GeC5Si2 [Cm] was studied in DFT-r2SCAN, where its mean atomic volume equals 9 Å³/atom. intermetallic ZrNiAl [P-62m, no. 189] (under biaxial strain of +1% in the (11-20) plane) was studied in DFT-PBE, where its mean atomic volume equals 16 Å³/atom. HfTiS2Se2 [P3m1, no. 156] was studied in rev-vdW-DF2, where its mean atomic volume equals 22 Å³/atom. Ti2N2O [Cmc21, no. 36] (under biaxial strain of -0.75% in the (010) plane) was studied in SevenNet-l3i5 (machine-learned potential), where its mean atomic volume equals 17 Å³/atom.